Computed values

amorphous Ta3N5, one Ar atom, at one cell's bottleneck, in a ring of 5 Ta and 5 N atoms, centred 1.68 Å from the nearest atom of the undisturbed glass, closest contact Ar to N 2.50 Å
functional: rev-vdW-DF2 on r2SCAN+rVV10 geometries
remark: not checked against measurements; a learned potential made the glass; bonds of the glass change; a lower path may be missing
energy barrier for permeation from the gas phase to the highest saddle point on the most favourable path through the glass: 4.88 eV
diffusion energy barrier ΔE_diff (top of the easiest pathway through the glass, with the lowest-energy site as zero): 4.71 eV

clean CoSi2(111) surface with Si–Co–Si trilayer termination, Cl atom (in Cl5W; bonded to W; Cl-W 2.37 Å) of reacted WCl6 (split into Cl5W (on Co and Si) and Cl (on Si)), coverage 0.91 per nm²
functional: RPBE ΔSCF on r2SCAN+rVV10 geometries
remark: its lab check passed, but had no case like this; other products may be lower; a charge-transfer final state, so the main line may lie higher
binding energy of the Cl 2p3/2 photoemission line (zero at the Fermi level, calibrated using one measured line): 197.39 eV

HI adsorbed on Mo(110) precovered with 2.7 CH2CHCH2 per nm², 1.12 nm² cell
functional: RPBE//rev-vdW-DF2
remark: the same calculation in rev-vdW-DF2 missed its lab check on clean surfaces; an adsorbed state may be short-lived
adsorption energy penalty vs. the clean surface (positive = weaker binding): 0.26 eV

van der Waals bilayer of monolayer H-MoTe2 on polar monolayer Ga2Te3 in the α-In2Se3 structure, 2×2 on √3×√3 cells, rotated by 30°, the polar layer strained to fit, the polar layer's dipole away from H-MoTe2, which lies on its sixfold side
functional: r2SCAN+rVV10
remark: not checked against measurements
valence band maximum relative to the vacuum above, at K in the supercell's folded zone: -5.084 eV
layer-projected weight of the valence band maximum (VBM) on layer 1 from the bottom: 1 %
layer-projected weight of the valence band maximum (VBM) on layer 2 from the bottom: 99 %
conduction band minimum at M of the folded supercell zone, referenced to the vacuum above: -4.911 eV
fraction of the CBM probability density in layer 1 from the bottom: 96 %
fraction of the CBM probability density in layer 2 from the bottom: 4 %

free-standing single-layer hexagonal BN, one impact of a neutral 25 eV F atom, incident along the normal, aimed at a point 0.1 Å from the highest B atom, on a line that passes 0.10 Å from B at the top and 1.38 Å from N at the top, slab at 0 K
functional: r2SCAN molecular dynamics
remark: not checked against measurements; a longer run might end differently; an atom too slow to escape was removed all the same; one trajectory, not a mean
substrate broken-bond count (final state): 0.00

CH3CH2OH* decomposition to CH3CH2O* + H* over Ir(111) in the presence of coadsorbed ethylcyclopentadienyl (EtCp) at 1.9 nm⁻², 1.61 nm² cell
functional: harmonic transition-state theory on RPBE//rev-vdW-DF2
log10 k_fwd (s⁻¹) at 200 °C: 1.1
log10 k_fwd (s⁻¹) at 300 °C: 2.9
log10 k_fwd (s⁻¹) at 400 °C: 4.1
log₁₀(k_−1/s⁻¹), reverse step, per site with θ = 1 for each reacting adsorbate, T = 300 °C: 6.7

a-SiO2 surface model carrying 1.4 free OH per square nanometre, one impact of a neutral 50 eV Ar atom, incident along the normal, aimed at a point 0.1 Å from the highest Si atom, on a line that passes 1.28 Å from O at the top and 1.96 Å from H 0.1 Å above the top, slab at 0 K, depths below the host's highest atom, negative above it
functional: r2SCAN molecular dynamics
remark: one trajectory, not a mean; a learned potential made the glass
ΔPE at 32.6 fs: 16.34 eV
ΔPE at 49.2 fs: 22.81 eV
ΔPE at 64.8 fs: 24.69 eV
ΔPE at 79.8 fs: 28.94 eV
ΔPE at 121.1 fs: 31.27 eV
ΔPE at 365.2 fs: 17.81 eV

4H-silicon carbide, F_C–Vac_C complex, on the quasi-cubic site of C and the quasi-cubic site of C, net spin 1 μB at charge +2 and 0 μB at charge +1, in a metastable form at charge +1
functional: HISS
remark: such barriers missed their lab check, and real ones can be far lower
E_b (Marcus), electron capture, q = +2: 0.91 eV
hole capture barrier E_b (classical, CCD, initial charge state q = +1): 1.19 eV
Marcus barrier for valence-band hole capture by the +1 charge state: 0.52 eV